K3Bi2(PO4)3 (C2/c) / r²SCAN / net magnetic moment 0.00 μB/atom
chalcopyrite CuAlS2 (I-42d) / HSE06+D3 / net magnetic moment 0.00 μB/atom
orthorhombic Sr₃WN₄ (Pmn2₁) / r²SCAN+rVV10 / net magnetic moment 0.00 μB/atom
Hf2AuC (Pmmn) / r²SCAN / net magnetic moment 0.00 μB/atom
orthorhombic InGa₂N₃ (Cmc2₁) / HSE06 / net magnetic moment 0.00 μB/atom
orthorhombic LuY₂BiO₇ (Cmcm) / r²SCAN / net magnetic moment 0.00 μB/atom
triclinic Cs₄MgSe₃ (P1̄) / r²SCAN+rVV10 / net magnetic moment 0.00 μB/atom
orthorhombic CsCa₃O (Cmcm) / r²SCAN (remark: the magnetic order is undecided) / net magnetic moment 0.00 μB/atom
monoclinic Na₂Cd₃GeO₆ (C2/m) / r²SCAN / net magnetic moment 0.00 μB/atom
rhombohedral Ir₃OsSb₃Te₂S₃ (R3) / r²SCAN+rVV10 / net magnetic moment 0.00 μB/atom
monoclinic KNa₃Ba₄B₂₄Se₄ (C2) / r²SCAN / net magnetic moment 0.00 μB/atom
InPS4 (I-4) / r²SCAN+rVV10 / net magnetic moment 0.00 μB/atom
cubic Ca₆Nb₂₁C₂₆ (Fm3̄m) / r²SCAN (remark: the magnetic order is undecided) / net magnetic moment 0.02 μB/atom
orthorhombic AlSbO₄ (Pnc2) / r²SCAN+rVV10 / net magnetic moment 0.00 μB/atom
hexagonal CsTa₁₃Nb₈Si₁₄N₄₂ (P6̄) / r²SCAN / net magnetic moment 0.00 μB/atom
stannite Ag₂CdGeSe₄ (I4̄2m) / r²SCAN / net magnetic moment 0.00 μB/atom
orthorhombic ReCoB (Pnma) / r²SCAN / net magnetic moment 0.00 μB/atom
hexagonal W₂TeSe₃ (P6₃/mmc) / r²SCAN / net magnetic moment 0.00 μB/atom
indium beta-alumina (InAl₁₁O₁₇) / r²SCAN / net magnetic moment 0.00 μB/atom
orthorhombic Ag₆BiO₈(CO₃) (Imm2) / r²SCAN+rVV10 / net magnetic moment 0.03 μB/atom
tetragonal WMo₂N₃ (P4/mmm) / r²SCAN / net magnetic moment 0.00 μB/atom
tetragonal Cs₂CaCl₄ (I4/mmm) / HSEsol / net magnetic moment 0.00 μB/atom
trigonal Zr₃NbAl₂ (P3̄m1) / r²SCAN / net magnetic moment 0.00 μB/atom
tetragonal V₃O (P4₂/mnm) / r²SCAN / net magnetic moment 0.00 μB/atom
monoclinic HfSnS₃ (P2₁/m) / r²SCAN+rVV10 / net magnetic moment 0.00 μB/atom
orthorhombic YbNiSn (Pnma) / r²SCAN / net magnetic moment 0.00 μB/atom; vs measured: saturation moment per atom = 0.13 μB (canted ferromagnetic moment)
trigonal La₂Th (P3̄m1) / r²SCAN+rVV10 / net magnetic moment 0.00 μB/atom
wurtzite CdSe (P6₃mc) / r²SCAN+rVV10 / net magnetic moment 0.00 μB/atom
Sr2AlNbO6 (Fm-3m) / HSE06 / net magnetic moment 0.00 μB/atom
HfPO3N (P41) / r²SCAN / net magnetic moment 0.00 μB/atom
rhombohedral Sc₃Sn₂N₂ (R3̄m) / r²SCAN / net magnetic moment 0.00 μB/atom
L12 MgPt₃ / revTPSS / net magnetic moment 0.00 μB/atom